1. Li2ZrN2 [P6_3mc]: DFT (r2SCAN) density 4.25 g/cm³, cohesive energy 4.82 eV/atom
2. Cu3GeNb3O11 [R-3c]: r2SCAN+U density 5.94 g/cm³, energy above competing phases 25 meV/atom
3. RbAt [Pm-3m]: r2SCAN+rVV10 density 5.46 g/cm³
4. Ba2Al2Si2O8Te [R-3]: DFT (r2SCAN) density 3.74 g/cm³, energy above competing phases 19 meV/atom, cohesive energy 6.14 eV/atom
5. Ti12Mo4N15 [I4/mmm]: DFT (r2SCAN) density 6.39 g/cm³, energy above competing phases 33 meV/atom, cohesive energy 6.43 eV/atom, states at Fermi level 0.45 per eV per atom
6. Fe4CoGa4 [I4/mmm]: DFT (r2SCAN) density 8.02 g/cm³, energy above competing phases 110 meV/atom, cohesive energy 3.90 eV/atom, states at Fermi level 0.31 per eV per atom
7. ordered OsAsTe0.5Se0.5 [P2_1]: r2SCAN+rVV10 density 10.76 g/cm³, energy above competing phases 94 meV/atom, cohesive energy 4.92 eV/atom
8. NaLiPbPt2Ir4B7N7Te12 [P3]: r2SCAN+rVV10 density 7.44 g/cm³, energy above competing phases 91 meV/atom, cohesive energy 5.23 eV/atom